diamond cubic silicon, carbon–antimony defect pair (C$_\text{i}$–Sb$_\text{Si}$), charge +2, spin 1/2, about Cs symmetry, nucleus: Si with 1 C at 1.85 Å and 3 Si at 2.34 to 2.43 Å, 1.85 Å from the atom with the most spin by DD-PBE0 on HSE06 geometries (remark: the isotropic part lacks core polarization) → ²⁹Si a$_{iso}$ 21.3 MHz, ²⁹Si dipolar hyperfine coupling T (A∥ = a$_{iso}$ + 2T) -1.80 MHz
a-SiO$_2$ (4.1 OH/nm²), reaction O-H* + SiMe2(tBu)(NMe2) → O-SiMe2(tBu)* + HNMe2 (SiMe2(tBu)(NMe2) = (tert-butyl)(dimethylamino)dimethylsilane), 1.45 nm² of surface per supercell by r2SCAN+rVV10 (remark: one patch of a glass that a learned potential made; the slab has a lower form) → H–N separation at the saddle point for the bond that forms 1.04 Å, Si–O separation at the saddle point for the bond that forms 2.39 Å, d$_{TS}$(O–H) of the bond cleaved in the reaction 1.69 Å, d$_{TS}$(Si–N) of the bond cleaved in the reaction 1.92 Å, lower bound on ν$_{imag}$ of the transition state 88 1/cm, zero-point energy correction to the transition-state energy relative to the separated reactants 0.15 eV
clean W(110) single-crystal surface, ordered monolayer of the sulfonic acid C4H10O3S (R-SO3H → RSO3* + ½ H2, R = butyl) by optB88-vdW on rev-vdW-DF2 geometries (remark: this kind of calculation missed its lab check) → most stable coverage by energy per molecule (among 3.54, 4.04 and 4.72) 4.72 molecules/nm²
hydroxylated α-Al$_2$O$_3$(0001) surface with 15.3 bridging OH groups per nm², band of the Al-O stretch of OH bonded to two Al (3 modes per cell) at the reacting site after the step O-H* + Hf(MeCp)2Me(OMe) → O-Hf(MeCp)2(OMe)* + CH4, computational cell 1.4 nm² in area by rev-vdW-DF2 (remark: the product may have lower forms) → avg. bond length (stretching bonds) 1.800 Å
InGaZnO$_4$ (amorphous, quench rate = 3 K/ps), O atom (neighbours Ga at 1.91 Å (which has 5 O), In at 2.07 Å (5 O), In at 2.12 Å (5 O); 2.42 Å from the defect) at an O vacancy (charge +2; the missing O was bonded to 3 In and 1 Zn; nearest metals In at 2.2 Å, In at 2.3 Å, In at 2.6 Å, Zn at 2.7 Å and Ga at 3.1 Å) by DFT (r2SCAN) (remark: such values missed their lab check; a learned potential made the glass) → NQCC C_Q for ¹⁷O 6.36 MHz, EFG asymmetry parameter η 0.11
reaction SiOC(CH3)(CHC(CH3)(O))* → acac* + Si* on Si-terminated PtSi(011) (axes b < a < c), acac: acetylacetonate by harmonic transition-state theory on RPBE//rev-vdW-DF2 (remark: the barrier may be too low, as DFT didn't follow the whole path; a much lower path may exist) → lg(k$_{fwd}$/s⁻¹) at 200 °C -0.4, lg(k$_{fwd}$/s⁻¹) at 300 °C 2.1, lg(k$_{fwd}$/s⁻¹) at 400 °C 3.9, log10 of the reverse rate coefficient in s⁻¹ per surface site at 300 °C, for unit coverages of the reacting species 1.6
amorphous In-Zn-O with In:Zn = 1:5, In atom (bonded to 5 O; 3.33 Å from the defect) at an O vacancy holding one H (charge +1; as H on metal; the missing O was bonded to 4 Zn; nearest metals Zn at 1.8 Å, Zn at 1.8 Å, Zn at 2.4 Å, Zn at 2.9 Å and Zn at 3.1 Å) by HSE06 on r2SCAN geometries (remark: such values missed their lab check, which had only other elements; a learned potential made the glass) → ¹¹⁵In nuclear quadrupole coupling constant (C_Q) 98 MHz
bromine transfer from adsorbed MoOBr$_4$ to the Si-terminated (10$\bar{1}$1) surface of hexagonal MoSi$_2$ to form adsorbed MoOBr$_3$ by harmonic transition-state theory on rev-vdW-DF2 (remark: this method missed its lab check on barriers; the surface itself rearranges) → lg(k$_{fwd}$/s⁻¹) at 200 °C 11.9, lg(k$_{fwd}$/s⁻¹) at 300 °C 12.0, lg(k$_{fwd}$/s⁻¹) at 400 °C 12.1, log10 of the reverse rate coefficient in s⁻¹ per surface site at 300 °C, for unit coverages of the reacting species 2.2, log10 of the reactive sticking coefficient at 300 °C 0.0
Si(CH$_3$)$_2$(OH)–OSiH$_3$ + H$_3$O⁺(aq) (Si–O acid hydrolysis, low-k OSG cluster model), explicit solvation by 3 further H2O, 1 mol dm⁻³ etchant, by an associative mechanism by PBE0-D3(BJ)/SMD//B3LYP-D4 (remark: this method missed its lab check; the change with temperature is unreliable; probably too high, as the hydronium must stay beside the bond) → base-10 logarithm of the per-bond Eyring rate in s⁻¹ at 80 °C and an etchant concentration of 1 mol L⁻¹ -4.1, base-10 logarithm of the per-bond Eyring rate in s⁻¹ at 160 °C and an etchant concentration of 1 mol L⁻¹ -2.8
HfO$_2$ with an amorphous structure, reaction Hf-O + NH3 → Hf-NH2 + H-O of one molecule with one Hf-O bond, a single bond of length 3.55 Å selected for low TS energy, target Hf bound to 6 O, departing O bound to 3 Hf at 85°, 95° and 126° from the bond by transition-state theory on r2SCAN+rVV10 (remark: not checked against measurements; a learned potential made the glass; other bonds change too; the search is unsure in glasses with a metal; the attacked bond doesn't fully break; counted from a lower form of the glass; no tunnelling or back reaction) → log10 of the reaction rate per bond in s⁻¹ at 400 °C, in equilibrium with the gas at 1 bar 0.1, log10 of the reaction rate per bond in s⁻¹ at 900 °C, in equilibrium with the gas at 1 bar 2.1
bare TiN(100) versus amorphous SiO$_2$ with 4.1 OH per nm², initial uptake of (benzene)(1,3-cyclohexadiene)ruthenium after the inhibitor (dimethylamino)trimethylsilane (100 Pa; a layer with a one-molecule gap in each cell wherever it stays), under 10 Pa of precursor by transition-state theory on r2SCAN+rVV10 (no better than guessing on published processes) (remark: this method missed its lab check on sticking probabilities; first steps on ideal surfaces, not a film's selectivity; one patch of a glass that a learned potential made; the limits are for a further step that takes 1 s or no time; the slab has a lower form; this approach missed its lab check on selectivity; uptake on SiO2 is rough; uptake on TiN(100) may be too high) → lower limit of log10 of the uptake rate on TiN(100) over that on SiO$_2$ at 150 °C 14.1, lower limit of log10 of the uptake rate on TiN(100) over that on SiO$_2$ at 250 °C 12.4, upper bound of the log10 uptake-rate ratio of TiN(100) to SiO$_2$ at 150 °C 19.7, upper bound of the log10 uptake-rate ratio of TiN(100) to SiO$_2$ at 250 °C 19.6
Pca2_1 ZrO$_2$ (011) slab in vacuum (8 cation layers), polar axis [001], coverage of 2 H$_2$O per 38 Å² on each face, with 1 H⁺ per 38 Å² shifted from the positive face to the negative face by r2SCAN+rVV10 (remark: not checked against measurements) → relative change in interlayer spacing from the bulk value for cation layers 7 and 8 (layer 1 at the positive face of the polarisation) -4.6 %